Computed values

| Formula | Symmetry | Case | Method | Remark | a$_{iso}$(¹⁴N) [MHz] | ¹⁴N anisotropic hyperfine constant b (A∥ = a + 2b) [MHz] | ¹⁴N quadrupole coupling constant e²qQ/h [MHz] | N↑ − N↓ in the atom's Voronoi cell [electrons] |
|---|---|---|---|---|---|---|---|---|
| β-Si3N4 | P63/m | Ge on N's site, charge 0, spin 1/2, on the N site with 3 Si at a mean 1.73 Å, about C3h symmetry, nucleus: N with 3 Si at 1.76 Å, 2.84 Å from the atom with the most spin, mean of 2 alike | DD-PBE0 on HSE06 geometries | this charge is never the stable one | 22.3 | 4.63 | -2.30 | 0.099 |